PBEsol gives F at the (10-12)[1-210] symmetric tilt boundary in hexagonal close-packed Ru (areal solute density 1.46 atoms/nm²) (remark: the same calculation in r2SCAN missed its lab check) a segregation energy from its most stable site in bulk Ru (negative if bound) (most stable site) of -1.17 eV.